Q: What does DFT (r2SCAN) give for an In atom (bonded to 4 O; 3.74 Å from the defect) at an O vacancy holding one H (charge -1; as H on metal; the missing O was bonded to 1 Ga and 3 Zn; nearest metals Ga at 1.7 Å, Zn at 1.8 Å, Zn at 2.1 Å, Ga at 3.7 Å and In at 3.7 Å) in amorphous InGaZnO4 of low density (4.75 g/cm³) (remark: such values missed their lab check, which had only other elements; a learned potential made the glass; it may ionize in a larger cell; metals trap two of the electrons, and in HSE06 such forms are almost never as stable as charge +1)?
A: The ¹¹⁵In quadrupole coupling C_Q (eQV_zz/h) is -179 MHz and the η$_Q$ is 0.47.